DFT results

TaWS2Te2 in P3m1, No. 156 / HSE06+D3(BJ) (remark: doubtful: the average over energy may be far from the value at the Fermi level itself, and can even change the other way) / DOS within ~0.4 eV of EF: 0.396 states/eV per atom
BaCoGa2 in P21/m, No. 11 / DFT (r2SCAN) / DOS within ~0.4 eV of EF: 0.743 states/eV per atom
Ru6NiCu2Al5 in P4mm / rev-vdW-DF2 / DOS within ~0.4 eV of EF: 0.923 states/eV per atom
VNi2Al3 in P4/mmm, No. 123, neutral Va_Al center (14-fold site), 24-atom supercell / DFT-PBEsol / DOS within ~0.4 eV of EF: 0.590 states/eV per atom
NbVSb4 in Cm, No. 8, W_Nb center, 1/6 substitution / AM05 / DOS within ~0.4 eV of EF: 0.415 states/eV per atom
Mg2IrZn2 in C2/c, No. 15 / DFT (r2SCAN) / DOS within ~0.4 eV of EF: 0.323 states/eV per atom
Ni7SiAl8 in Fd-3m, No. 227, widely separated impurity pair / LDA (VWN) / DOS within ~0.4 eV of EF: 0.337 states/eV per atom
γ′-trinickel aluminide, In_Al center, doped with 11.1% indium / DFT (r2SCAN) / DOS within ~0.4 eV of EF: 0.637 states/eV per atom / spin polarization near the Fermi level: -49.87 % / total spin moment per cell: 7.755 μB / maximum local spin moment: 0.353 μB
Pd12Au3Bi in P4/mmm, No. 123 / SCAN+rVV10 / DOS within ~0.4 eV of EF: 1.086 states/eV per atom
V10Ge7 in P-31m, No. 162 / DFT (r2SCAN) / DOS within ~0.4 eV of EF: 0.725 states/eV per atom
CrB4 in Immm / optB88-vdW / DOS within ~0.4 eV of EF: 0.145 states/eV per atom
HgSb2 in P-3m1, No. 164, Bi_Sb center, doped with 5.56% bismuth / rev-vdW-DF2 / DOS within ~0.4 eV of EF: 0.340 states/eV per atom